Simulation summary

CrVMoO7 in P-1, No. 2 by r2SCAN meta-GGA => maximum atom-resolved spin moment 2.441 μB
Cu2FeAlO4 in P-3m1, (11-20) surface, 5.6 Å film by r2SCAN meta-GGA => maximum atom-resolved spin moment 3.968 μB
SrPuO4 in R-3m, (11-20) surface, 3.9 Å film by r2SCAN meta-GGA => maximum atom-resolved spin moment 2.438 μB
Ti3FePd12 in P-6m2 by DFT (PBEsol) => maximum atom-resolved spin moment 3.453 μB